{"compound": "thermal ALD of NiSi on Ni/Si-terminated NiSi(010) (axes b < a < c) from Ni(CH2CHCH2)Cp, then SiCl4, then H2", "system": "doses: 10 Pa for 2 s then 100 Pa for 10 s then 100 Pa for 10 s, with 5 s purges", "method": "a mean-field microkinetic model on RPBE//rev-vdW-DF2 (worse than guessing on published processes)", "remark": "this model missed its lab check; growth from the precursor alone may be false; the precursor already loosens a ligand as it lands; the model has no sink for the precursor's carbon, so any that stays limits growth; saturation is unsure, as dense layers rebuild the surface; unlimited, CVD-like growth from an endless supply of gas, off the film's composition, with solid C favoured", "net Ni atom uptake per ALD cycle at 400 °C [atoms/nm²]": 4.2, "net Si atom uptake per ALD cycle at 400 °C [atoms/nm²]": 0.00}
{"compound": "thermal ALD Ni on Ni(111), pulse sequence NiCl₂ → CH₃CH₂I → H₂", "system": "doses: 10 Pa for 2 s then 100 Pa for 10 s then 100 Pa for 10 s, with 5 s purges", "method": "a mean-field microkinetic model on optB88-vdW//rev-vdW-DF2 (worse than guessing on published processes)", "remark": "this model missed its lab check; growth may be false or begin too cold, as the functionals may put it too far downhill; no growth of Ni", "net Ni atom uptake per ALD cycle at 100 °C [atoms/nm²]": 0.024}
{"compound": "NiSi₂ ALD (thermal, substrate: Si-terminated NiSi₂(111), pulse 1: Ni(N,N'-dimethylacetamidinate)2, pulse 2: SiH₄)", "system": "doses: 10 Pa for 2 s then 100 Pa for 10 s, with 5 s purges, Me-amd: N,N'-dimethylacetamidinate", "method": "a mean-field microkinetic model on RPBE//rev-vdW-DF2 (worse than guessing on published processes)", "remark": "this model missed its lab check; growth from the precursor alone may be false; the precursor already loosens a ligand as it lands; the model has no sink for the precursor's carbon, so any that stays limits growth; saturation is unsure, as dense layers rebuild the surface; no growth of NiSi2, with solid C favoured; that may be false, as this functional puts deposition too far uphill", "net Ni atom uptake per ALD cycle at 300 °C [atoms/nm²]": 0.00, "net Si atom uptake per ALD cycle at 300 °C [atoms/nm²]": 0.00}